Calculations on K1 Lu1 S4 Si1 in P2_1 with r²SCAN yield an energy above hull of 0.0 meV/atom, a cohesive energy of 4.69 eV/atom and a density of 3.63 g/cm³.
With r²SCAN, we obtain for Cu2 Ga3 Sc3 in Cmcm a shear modulus of 59.7 GPa, a Young's modulus of 149 GPa, a Poisson ratio of 0.25, a density of 5.66 g/cm³, a hydrostatic bulk modulus of 98.5 GPa and a universal anisotropy index of 0.05.
Calculations on FePt2Cu in I4/mmm with r²SCAN yield a colour CIELAB (L*) of 84, a colour CIELAB (a*) of -1, a colour CIELAB (b*) of 0.00 and a colour CIELAB (C*) of 1.
Calculations on Ag1 Ga3 Y2 in Cm with r²SCAN yield a magnetisation of 0.048 T and a spin polarisation at Fermi level of 33 %.